Simulation summary

Bi1 Ga1 In1 O6 Sb1 (R3), 2 GPa
functional: GGA-PBEsol
lowest optical-branch frequency at the BZ center (negative for an imaginary mode): 92.69 cm⁻¹
average high-frequency dielectric constant: 5.952
mean long-wavelength refractive index: 2.440
linear birefringence (e-ray index minus o-ray index): -0.115